Q: What does r2SCAN give for Gd₃GaO in Pm3̄m, cubic (-3.6% strain along the [001] axis, no transverse cell relaxation) (remark: not the ground state)?
A: The frequency of the lowest Γ-point optical mode (negative values denote imaginary frequencies) is 92.47 cm-1.

Task: estimate the DSH result for Mg2HfZrN4 in P2/m (+1.2% biaxial strain in the (010) plane).
Answer: theoretical bandgap 2.25 eV

Q: What does PET-OMAD-S (machine-learned potential) give for CdV₄GaC₂ in P6̄m2, hexagonal?
A: The formation enthalpy is -0.48 eV atom⁻¹.

Q: What does HSEsol give for ScAu5 in F-43m?
A: The near-Fermi-level density of states (DOS, window half-width ≈ 0.2 eV) is 0.516 states/eV per atom.

Task: estimate the PBEsol result for KBeP in P6₃/mmc, hexagonal.
Answer: V/N 20.4 Å^3/atom

Task: estimate the r2SCAN+rVV10 result for MoO3-II in P21/m.
Answer: frequency of the lowest Γ-point optical mode (negative values denote imaginary frequencies) 99.22 cm-1

Task: estimate the r2SCAN result for Cd2SiS4 in I-42m (+1% uniaxial strain along [100]).
Answer: theoretical smallest valence-to-conduction band gap at the same k-point 3.049 eV

Q: What does optB86b-vdW give for zinc telluride in P6₄22, hexagonal (+6.75% shear, axes [0001] and [11̄00])?
A: The energy relative to the unstrained structure is 10.77 meV per atom and the tangential stress is 1.939 GPa.